Ni at the Σ5 (001) twist boundary in face-centred cubic Rh, one solute per 0.72 nm² of boundary area / r²SCAN (remark: only its sign was checked against measurements) / change in Griffith work of interfacial separation per solute atom (Rice-Wang, negative if embrittling), solute at the energetically preferred site on either fracture surface: -0.02 eV / change in work of separation per unit area (solute at its most stable site on either fracture surface): 0.00 J/m2
beta-trisilicon tetranitride in P6_3/m, B dopant on a Si site neighboring H in an interstitial position (B(Si)–H(i)), μ_tot(q = -1) = 1 μB, μ_tot(q = -2) = 0 μB, q = -2 in a metastable atomic configuration / HISS (remark: one charge is never the lowest (negative U); it has rearranged away from the named sites; the pair isn't bound at some charges; such values missed their lab check) / vertical emission energy for radiative capture of an electron by the defect in charge state -1: 1.05 eV / vertical photoionization energy for electron emission from charge state -2: 5.19 eV / vertical emission energy for radiative hole capture at charge state -2: 1.43 eV / vertical optical transition energy for hole ionization at q = -1: 5.57 eV